{"formula": "rutile (TiO2)", "case": "aluminum replacing titanium (AlTi), charge 0, spin 1/2, about C1 symmetry, nucleus: O with 3 Ti at 1.95 to 1.96 Å, 2.73 Å from the atom with the most spin, mean of 2 alike", "xc": "r2SCAN on HSE06 geometries", "remark": "in a test radical the isotropic part was over 25% off the all-electron value", "¹⁷O isotropic hyperfine coupling constant [MHz]": -4.46, "¹⁷O dipolar hyperfine coupling T (A∥ = a_iso + 2T) [MHz]": -4.70}
{"formula": "Si0.5Ge0.5(100)-(2×1), with one H on each dimer atom", "case": "reaction Ge-H* + Ru(tmm)(CO)3 → Ge-Ru(CO)3(tmm·H)* (Ru(tmm)(CO)3 = tricarbonyl(trimethylenemethane)ruthenium), 1.22 nm² cell", "xc": "r2SCAN+rVV10", "remark": "this method missed its lab check on barriers; from a constrained structure, not a true saddle; one random arrangement of the alloy", "Ea from the adsorbed state [eV]": 1.31, "ETS − E(separated reactants) [eV]": 0.89}
{"formula": "formation of the Si(OH)2⁺/Cl⁻ ion pair in electron collisions with free SiCl(OH)2 molecules", "xc": "ωB97M-V//ωB97X-D3(BJ)", "remark": "not checked against measurements", "thermodynamic threshold energy at 0 K [eV]": 8.11}
{"formula": "isolated slab with 6 metal-atom layers built from bulk P42/nmc HfO2 in the (001) orientation", "case": "indexed with a = 3.6 Å, b = 3.6 Å, c = 5.2 Å, coverage of 1 HF per 25 Å² on each surface", "xc": "r2SCAN+rVV10", "remark": "not checked against measurements; the film left that phase as it relaxed, and what it became depends on the search; sensitive to the arrangement of H", "abs(E_vac(top face) − E_vac(bottom face)) [eV]": 0.21}